the transition state of the gas-phase oxygen transfer TaHCp2 + N2O → TaH(O)Cp2 + N2, singlet path
functional: ωB97X-D3(BJ)
N-O distance (breaking bond): 1.21 Å
N-O Mayer bond order (breaking bond): 1.32
Ta-O distance (forming bond): 2.35 Å
Ta-O Mayer bond order (forming bond): 0.24